DFT results

Compound  Theory  Exfoliation energy [meV/Å²]  Depth of a free layer's highest filled level below the vacuum's [eV]  Net moment of a free layer [μB per nm²]  Calculated excess of a free layer's least direct gap over its band gap [eV]  Calculated excess of a free layer's band gap over the crystal's [eV]
alpha-SnS  r2SCAN+rVV10  31.4  4.95  0  0.07  0.89